Calculated properties

crystal & case & functional & remark & result \\
\hline
loss of one H atom from adsorbed SiH$_3$Br to the W(110) surface, leaving SiH$_2$Br* and H* & - & rev-vdW-DF2 & not checked against measurements & ΔE of reaction with adsorbates at infinite separation -0.40 eV \\
elementary step SiCl$_2$* + * → SiCl* + Cl* on Mo$_3$Si(110) with Si termination & - & RPBE//rev-vdW-DF2 & not checked against measurements & ΔE of reaction with adsorbates at infinite separation -0.03 eV \\
amorphous SiO$_2$ dried to 1.4 free OH per nm², with strained Si atoms exposed & reaction BCl3 → BCl2* + Cl* (opening one of the surface's Si-O bonds), 1.45 nm² supercell & rev-vdW-DF2//r²SCAN+rVV10 & not checked against measurements; one patch of a glass that a learned potential made; the slab has a lower form & reaction energy from the separated reactants to the adsorbed products -1.66 eV \\
Si$_2$H$_6$* → SiH$_3$SiH$_2$* + H* on Ru/Si-terminated RuSi(110) with the CsCl structure & - & RPBE//rev-vdW-DF2 & not checked against measurements; an adsorbate has partly split; a bond is so stretched that an adsorbate may be little more than its pieces & ΔE of reaction with adsorbates at infinite separation 0.14 eV \\
H$_2$* + Br* → HBr* + H* on tetragonal MoSi$_2$ (112), Si-terminated surface & - & r²SCAN+rVV10//rev-vdW-DF2 & not checked against measurements & ΔE of reaction with adsorbates at infinite separation 0.79 eV \\
AlH(CH$_3$)Cl(ads) → AlHCl(ads) + CH$_3$(ads) on mixed-terminated (Al/Sc) Al$_3$Sc(111) & - & RPBE//rev-vdW-DF2 & this method puts whole depositions too far uphill & ΔE of reaction with adsorbates at infinite separation 0.17 eV \\
loss of one Cl atom from adsorbed BCl$_2$ to the Co(0001) surface, leaving BCl* and Cl* & - & RPBE//rev-vdW-DF2 & not checked against measurements & ΔE of reaction with adsorbates at infinite separation -0.99 eV \\
elementary step CHC* → CH* + C* on HfN(100) with mixed Hf/N termination & - & rev-vdW-DF2 & not checked against measurements; the program warned about an electronic state & ΔE of reaction with adsorbates at infinite separation 1.62 eV \\
loss of one Cl atom from adsorbed SiHCl$_2$ to the Cu(111) surface, leaving SiHCl* and Cl* & - & r²SCAN+rVV10//rev-vdW-DF2 & not checked against measurements & ΔE of reaction with adsorbates at infinite separation -0.09 eV \\
amorphous Al$_2$O$_3$ with 7.2 OH per 100 Å² of surface & reaction OH* + AcOH → OAc* + H2O (AcOH = acetic acid), 1.11 nm² supercell & r²SCAN+rVV10 & not checked against measurements; one patch of a glass that a learned potential made; the slab has a lower form & reaction energy from the separated reactants to the adsorbed products -1.02 eV \\
HfAl$_2$O$_5$ glass & reaction Al-O + H2O → Al-OH + H-O of one molecule with one Al-O bond, mean from a sample of 3 typical bonds & rev-vdW-DF2 on r²SCAN+rVV10 geometries & the same calculation in r2SCAN+rVV10 missed its lab check on reaction energies; a learned potential made the glass; the search is unsure in glasses with a metal; many such bonds gave no path; at some sites the attacked bond doesn't fully break; at some sites it includes a lasting rearrangement of the glass & net reaction energy E$_{rxn}$ (reference: molecule in vacuum and empty glass matrix, negative values favorable) 0.55 eV \\
elementary step *MoO$_2$Br$_2$ + *SiH$_3$ → *MoO$_2$Br + *SiH$_3$Br on the Mo(111) surface & - & r²SCAN+rVV10//rev-vdW-DF2 & this method puts whole depositions too far uphill & ΔE of reaction with adsorbates at infinite separation 1.82 eV \\
reaction AlH2(hfac)* → AlH(hfac)* + H* on Ru(0001) & hfac: hexafluoroacetylacetonate & RPBE//rev-vdW-DF2 & this method puts whole depositions too far uphill & ΔE of reaction with adsorbates at infinite separation -0.21 eV \\
model of the native oxide film on cobalt, wurtzite CoO(0001) with bridging OH at a surface density of 5.7 nm⁻² & reaction MoO2Cl2 → MoO2Cl* + Cl*, 1.40 nm² supercell & r²SCAN+rVV10 & not checked against measurements; other bonds change too & reaction energy from the separated reactants to the adsorbed products -3.10 eV \\
the reaction cyclo[CH2CH2CH2CHCH]* → cyclo[CH2CH2CHCHCH]* + H* on Co/Si-terminated CoSi2(110) & - & RPBE//rev-vdW-DF2 & not checked against measurements & ΔE of reaction with adsorbates at infinite separation 0.75 eV \\
amorphous TiO$_2$ with 4.1 OH per 100 Å² of surface & reaction O-H* + Ru(EtCp)2 → O-Ru(EtCp)* + EtCpH (Ru(EtCp)2 = bis(ethylcyclopentadienyl)ruthenium) at a full inhibitor layer of acetic acid (bound by AcOH + OH* → C2H3O2* + H2O; 4.1 per nm²), less one molecule per cell,, 1.46 nm² supercell & optB88-vdW//r²SCAN+rVV10 & not checked against measurements; one patch of a glass that a learned potential made; the separated products may be too high & E(separated products) − E(separated reactants) 1.43 eV \\